Within r²SCAN, Nb3NiSi3 (C2/m) is found to have a bulk modulus of 208 GPa.
Within r2SCAN+rVV10, Nd₅Bi₃ (P6₃/mcm, #193) is found to have a bulk modulus of 61 GPa.
Ba₂YS₃ (C2/m, #12) was studied in r2SCAN+rVV10, where its bulk modulus equals 61 GPa.
CaFeAl4 (Pmma) was studied in r²SCAN, where its bulk modulus equals 73 GPa.
Sc₂HfSi₂ (P4/mbm, #127) was studied in r²SCAN, where its bulk modulus equals 107 GPa.
In5Se6 (C2/m) was studied in r2SCAN+rVV10, where its bulk modulus equals 51 GPa.
YbPdSn (P-62m) was studied in r²SCAN, where its bulk modulus equals 86 GPa.
Within r2SCAN+rVV10, Rb₄RhGeCl₁₂ (P4/mmm, #123) is found to have a bulk modulus of 19 GPa.
Within r²SCAN, Zr₃Ti₂Al₄ (C2/m, #12) is found to have a bulk modulus of 106 GPa.
Within r²SCAN, Ca2Ag3InSn4 (P-4m2) is found to have a bulk modulus of 59 GPa.
Fe₂Pt₅ (C2/c, #15) was studied in r²SCAN, where its bulk modulus equals 231 GPa.
Within r2SCAN+U, pyrochlore Tm₂V₂O₇ is found to have a bulk modulus of 220 GPa.
VNiPt (Pmmm) was studied in r²SCAN, where its bulk modulus equals 238 GPa.
Within r²SCAN, CaCoPtGe₂ (I-4m2, #119) is found to have a bulk modulus of 100 GPa.
SrCu₂Sn₂ (C2/m, #12) was studied in r²SCAN, where its bulk modulus equals 62 GPa.
LaRhPdIn (P-3m1, #164) was studied in r²SCAN, where its bulk modulus equals 81 GPa.
CuScSe₂ (P3m1, #156) was studied in r²SCAN, where its bulk modulus equals 76 GPa.
Within r²SCAN, wurtzite BeTe is found to have a bulk modulus of 59 GPa. When BeTe (F-43m) is measured, the bulk modulus is 66.8 GPa.
CrRhAs (P-62m, #189) was studied in r²SCAN, where its bulk modulus equals 161 GPa.
VPt2Ag (P4/mmm) was studied in r²SCAN, where its bulk modulus equals 179 GPa.
Mn₃TeS₈ (R-3m, #166) was studied in r2SCAN+rVV10, where its bulk modulus equals 39 GPa.
Within r²SCAN, VFeNiRh (Pmmm, #47) is found to have a bulk modulus of 202 GPa.
LaTaNbIr₂ (I-4m2, #119) was studied in r²SCAN, where its bulk modulus equals 158 GPa.
Within r²SCAN, Sc4Co3Ga (P4/mmm) is found to have a bulk modulus of 95 GPa.
Within r²SCAN, Cr₂Te₃ (P-31c, #163) is found to have a bulk modulus of 45 GPa.
YPt₂GeSi (P4/nmm, #129) was studied in r²SCAN, where its bulk modulus equals 153 GPa.
BaRh₃Zn₂ (P6/mmm, #191) was studied in r²SCAN, where its bulk modulus equals 119 GPa.
Sr₂AgAu₃Al₄ (P-4m2, #115) was studied in r²SCAN, where its bulk modulus equals 79 GPa.
FeIr2Ge4 (C2/m) was studied in r²SCAN, where its bulk modulus equals 104 GPa.
V₅W₄Fe (P4/mmm, #123) was studied in r²SCAN, where its bulk modulus equals 227 GPa.
Ta₃Si₂ (P4/mbm, #127) was studied in r²SCAN, where its bulk modulus equals 225 GPa.
Y₃Cu₁₁Si₄ (P6₃/mmc, #194) was studied in r²SCAN, where its bulk modulus equals 127 GPa.